Simulation summary

At the PBEsol level, a neutral K interstitial in K2Ag2SeTe in P4mm (24-atom cell) shows a maximum host-atom displacement of 0.404 Å.
According to MACE-MPA-0 (machine-learned potential), a neutral zinc vacancy in ZnMg2O3 in C2/m, monoclinic (relative to the pure elements, supercell of 36 atoms) has a formation enthalpy of 3.1 eV.
At the rSCAN level, a neutral Mg vacancy (site 3 of 3) in Mg5ZnO6 in C2/m (24-atom cell) shows a calculated maximum gap around the Fermi energy of 4.507 eV and a calculated HOMO-LUMO energy gap ΔEHL of 0.000 eV.
According to PW91, the (10-10) surface of L11 NiCu in R-3m (5.0 Å film) (remark: doubtful: it includes the strain energy of another functional's geometry) has a surface energy γ of 2.3 J/m².
At the PBE level, ZrHfGe2O8 in I-4, tetragonal shows a volume of 11 Å3/atom.
According to PBEsol, the (11-20) face of SrFCl in P6_3/mmc, hexagonal (slab thickness = 6.2 Å) has an average nearest-neighbor distance ⟨dNN⟩ of 2.511 Å, a vertical distance between the film's topmost and bottommost nuclei of 4.264 Å and a shortest interatomic distance of 2.249 Å.
According to PBE, the (001) surface of Mn in Fm-3m (3.5 Å film) (remark: doubtful) has a surface energy γ of 3.3 J/m².
According to PBE+D3(BJ), a sheet of SnSb2Se2Te2 in R3m, rhombohedral (1 layer thick) has an average nearest-neighbor distance ⟨dNN⟩ of 2.928 Å, a thickness excluding van der Waals radii of 10.63 Å and a unit-cell parameter a of 4.177 Å.
According to PET-OMAD-S (machine-learned potential), HfZrN2 in C2/m has a G_VRH of 142.4 GPa, an aggregate Young's modulus Y (VRH) of 359.9 GPa, a polycrystalline Poisson's ratio ν (Hill average) of 0.263, an aggregate compressional wave velocity VP of 6.443 km/s, a shear sound speed (polycrystalline) of 3.652 km/s and a Debye temperature derived from elastic moduli of 534.5 K.
According to PBE, a neutral Nb vacancy (next to 3 C and 3 N) in Nb3CN2 in P-6m2 (24-atom cell, from the pure elements) has a formation enthalpy of 4.1 eV.
According to PBE, the (010) face of Pt3Sc2Si2 in Pbam, orthorhombic (slab thickness = 13.0 Å) has an average DOS within approximately ±0.2 eV of the Fermi level of 0.380 states/eV per atom.
At the PBE level, MnB2 in P6/mmm (remark: not the ground state) shows a net spin moment of 0.6 μ_B/atom. When MnB2 (P6/mmm) is measured, the saturation moment per atom is 0.19 μB (per Mn atom, corrected for Mn3B4 impurity).
According to MACE-MPA-0 (machine-learned potential), the (010) face of NbTi3CN3 in Cm, monoclinic (slab thickness = 6.0 Å) has a surface energy γ of 2.7 J/m².
At the PBEsol level, Fe substituting for Mo (3-fold site) in Hf2Mo2C3 in R3m (1 in 8) shows an average DOS within approximately ±0.4 eV of the Fermi level of 0.420 states/eV per atom.
According to revPBE, a neutral zinc vacancy in wurtzite zinc oxide in P6_3mc, hexagonal (O-rich limit, 36-atom supercell) (remark: doubtful: it includes the strain energy of another functional's geometry) has a formation enthalpy of 2.8 eV.
At the PBEsol level, the (11-20) face of Al2CuAg in P-6m2, hexagonal (slab thickness = 7.1 Å) shows a surface energy γ of 1.0 J/m².
According to PBE, NbIr3 in Pm-3m has an enthalpy of formation of -0.6 eV/atom.
According to AM05, Ga3As2Sb in Imm2, orthorhombic has a volume of 25 Å3/atom.
At the PBE level, Ti4N4SO in Cm, monoclinic shows a static relative permittivity of 13.
At the PBE0@PBE level, a (110) film of indium nitride (InN) (around 11 Å in thickness) shows a conduction band minimum below the vacuum level of 4.8 eV.
At the PBE level, the (010) face of WHfO4 in Cmmm, orthorhombic (slab thickness = 10.4 Å) shows an electron work function of 3.3 eV.
At the PBEsol level, the (110) face of B2 HgLa (slab thickness = 8.3 Å) shows an electron work function of 2.4 eV.
According to r2SCAN+D3(BJ), the (110) face of 3C-silicon carbide (hydrogen-terminated film, 13.9 Å thick) has a conduction band minimum below the vacuum level of 3.2 eV.
According to PBEsol, the (11-20) face of WHfN2 in P-6m2, hexagonal (slab thickness = 5.5 Å) has a surface energy γ of 1.1 J/m².
According to PBE, a sheet of Sn2PbCdCl8 has a conduction band minimum below the vacuum level of 4.1 eV.
According to PBEsol, neutral oxygen at an interstitial site in marcasite-type ruthenium diarsenide (supercell of 24 atoms) has a maximum host-atom displacement of 0.277 Å.
According to HSEsol, TaNbV2O10 in Pm (remark: doubtful: it includes the strain energy of another functional's geometry) has a ΔH_mix relative to TaVO5 (P2/m) and NbVO5 (P2/m) of 0.206 meV/atom.
According to PET-OMAD-S (machine-learned potential), PbSi2Ge3 in I-4m2, tetragonal has a lowest optical phonon frequency at Γ (imaginary shown as negative) of 46.61 cm⁻¹.
At the PBE+D3(BJ) level, a sheet of ordered W0.5Mo0.5Se2 in Pmmn, orthorhombic (1 layer thick) shows a cleaving energy of 0.6 J/m².
At the PBE level, the (10-10) surface of MgZnO2 in R-3m (4.4 Å film) shows a VBM depth below vacuum of 4.2 eV.
At the PBE+D3 level, neutral gallium on the indium site in ordered In0.5Ga0.5S in P6_3mc, hexagonal ((0001) biaxial strain ε = +1.5%, 32-atom cell, relative to the pure elements) (remark: doubtful: it includes the strain energy of another functional's geometry) shows a formation enthalpy of -0.3 eV.
At the vdW-DF-C09 level, PtPdSi in P-62m, hexagonal (remark: doubtful: it includes the strain energy of another functional's geometry) shows an enthalpy of formation of -0.7 eV/atom.